Calculated properties

r2SCAN+D3(BJ) predicts that VCa2AsO7 (Cm, #8) (+1% uniaxial strain along [100]) has an energy relative to the unstrained cell of 0.491 meV/atom and a uniaxial stress, positive in tension of 1.103 GPa.

PET-OMAD-S (machine-learned potential) gives In4AlP2Sb3 (R3m) a volume of 30 Å³ per atom.